Simulation summary

ordered InP0.5As0.5 [R3m], neutral vacancy on the P sublattice, biaxially strained by +3% in the (0001) plane ({111} in cubic notation), cell of 28 atoms | PBEsol | computed widest gap near the Fermi level 0.562 eV | computed gap between filled and empty levels 0.000 eV